Calculations on crystalline Mo3ZrN4/amorphous ZrO2, with 7 O/nm² at the interface with r2SCAN (remark: a learned potential made the glass) yield a work function of the separated electrode of 4.642 eV.